Simulation summary

## BiAgBa (P63/mmc)
r2SCAN+rVV10 results
shear modulus: 26 GPa
Young's modulus: 65 GPa

## MnCoBi2O6 (C2/c)
r2SCAN+U results
shear modulus: 64 GPa
Young's modulus: 165 GPa

## Mn2Co4B3 (Pmma)
r2SCAN meta-GGA results
shear modulus: 140 GPa
Young's modulus: 349 GPa

## AlLiB4C4 (Cmce)
r2SCAN meta-GGA results
shear modulus: 113 GPa
Young's modulus: 275 GPa

## MoSrO2 (P4/mmm)
r2SCAN+U results
shear modulus: 74 GPa
Young's modulus: 181 GPa

## RaFe2O3(OH)2·9H2O (P-1)
r2SCAN+U+rVV10 results
shear modulus: 14 GPa
Young's modulus: 35 GPa

## NbRbO3 (R-3)
r2SCAN meta-GGA results
shear modulus: 35 GPa
Young's modulus: 90 GPa

## BiCdLi (Pnma)
r2SCAN+rVV10 results
shear modulus: 10 GPa
Young's modulus: 26 GPa

## AlMnV7Hf3 (P3m1)
r2SCAN meta-GGA results
shear modulus: 51 GPa
Young's modulus: 131 GPa

## BiSe3 (P-31m)
r2SCAN+D4 results
shear modulus: 9 GPa
Young's modulus: 23 GPa

## WRh3O8 (P2)
DFT (PBEsol) results
shear modulus: 95.9 GPa
Young's modulus: 254 GPa

## Fe2Bi4O9 (P-421c)
r2SCAN+U results
shear modulus: 36 GPa
Young's modulus: 92 GPa

## Mg3Cs2Te4 (Ibam)
r2SCAN+rVV10 results
shear modulus: 12 GPa
Young's modulus: 29 GPa

## Ba2V5As5 (I4/m)
r2SCAN meta-GGA results
shear modulus: 29 GPa
Young's modulus: 72 GPa

## PtI2Br2 (Cmmm)
r2SCAN+rVV10 results
shear modulus: 12 GPa
Young's modulus: 32 GPa

## YFeSi (Pnma)
r2SCAN meta-GGA results
shear modulus: 55 GPa
Young's modulus: 138 GPa